rSCAN gives Sr2ZrSnO6 (I4/m) (+2.25% biaxial strain in the (001) plane, other dimensions held) an electron band mass of 0.50 m_e.